First-principles data

an O vacancy with added H near the interface of amorphous ZrO2 on amorphous Al2O3 (0.1 Å into the amorphous Al2O3 from interface 1) was studied in r2SCAN (remark: one site in one model; includes a wider rearrangement of the stack; not checked against measurements), where its H dissociation energy to interstitial H 4.7 Å into a-Al2O3, EF at the CBM of a-ZrO2 equals 0.27 eV.